DFT results

[a dielectric-dependent hybrid + SOC] β-Ga2O3/β-Al0.75Ga1.25O3 heterojunction on a (001) β-Al0.25Ga1.75O3 substrate: conduction band offset Ec(second layer) − Ec(first layer) = 0.648 eV, calculated energy gap of the first layer = 5.102 eV, calculated energy gap of the second layer = 5.806 eV
[r2SCAN+rVV10 with HSE06 band edges] BaNb4O6 (001) contact to lanthanum nitride (100) (remark: this method failed a lab check: a barrier's change between two metals on one substrate): barrier height ΦBn = -0.31 eV, barrier height ΦBp = 0.96 eV
[r2SCAN+rVV10] PdCu3 (111)/LaNi2 (111) junction: minimum distance across the interface d_min = 2.52 Å, contact potential = 1.53 eV
[r2SCAN+rVV10 with HSE06 band edges] HgCdTe2 (001) [zincblende (100)]/indium antimonide (100) heterojunction (remark: not checked against measurements): valence band offset Ev(film) − Ev(substrate) = -0.20 eV, conduction band offset Ec(film) − Ec(substrate) = 0.14 eV
[r2SCAN+rVV10] YZn (110)/zinc diselenide (110) junction: minimum distance across the interface d_min = 2.39 Å, interface dipole = -0.44 eV
[r2SCAN+rVV10] Pnma TiSi(001) on F-43m CdSe(110) (remark: this method failed a lab check: work of separation): work of separation (WoS) = 1.06 J/m^2
[a dielectric-dependent hybrid + SOC] BaZr0.5Ge0.5O3/barium titanate heterojunction on a (001) KTaO3 substrate (remark: this method failed a lab check: barrier for electrons): conduction band offset Ec(second layer) − Ec(first layer) = -2.427 eV
[r2SCAN+rVV10] lanthanum oxyorthosilicate (010)/bismuth trifluoride (100) junction: work of separation (WoS) = 0.96 J/m^2, minimum distance across the interface d_min = 2.12 Å, interface dipole = -1.25 eV
[r2SCAN+rVV10] nickel(II) sulfide (11-20)/ditellurium pentoxide (001) junction: minimum distance across the interface d_min = 1.93 Å, interface dipole = 0.47 eV
[r2SCAN+rVV10] ScPdSb (110)/neodymium scandate (100) junction: work of separation (WoS) = 1.25 J/m^2, minimum distance across the interface d_min = 1.95 Å, interface dipole = 0.80 eV
[r2SCAN with HSE06 band edges] zinc oxide (10-10)–Ti2AlC interface (remark: this method failed its lab check): barrier height ΦBn = -0.10 eV, barrier height ΦBp = 2.60 eV
[r2SCAN+rVV10] Fm-3m Al(110) on R-3c LaAlO3(10-14) (remark: this method failed a lab check: work of separation): work of separation (WoS) = 1.73 J/m^2
[r2SCAN with HSE06 band edges] film of crystalline NbTc on hafnium oxide, with 7 interfacial O atoms per nm² (remark: a learned potential made the glass; doubtful): barrier height ΦBp = 3.626 eV
[DFT-HSE06] Hf_Ni at the NiSi(100)/Si(111) interface, 1.3×10¹⁴ per cm² (remark: another sort of site lies lower; the contact is strongly strained; an idealized interface; the same calculation in r2SCAN failed its lab check): energy to transfer the dopant from the NiSi interior to the interface = -1.13 eV
[r2SCAN with HSE06 band edges] silicon (111)–titanium disilicide interface, with Y segregated at the interface (remark: this method failed its lab check): barrier height ΦBn = 0.34 eV, barrier height ΦBp = 0.78 eV
[r2SCAN+rVV10] cubic lanthanum aluminate (110) (distorted by relaxation)/graphene junction (remark: this method missed its lab check): high-frequency relative permittivity ε∞ of the film normal to the interface = 4.47